Simulation summary

According to PET-OMAD-S (machine-learned potential), InGa5As6 (P31m) has a compression modulus of 62 GPa.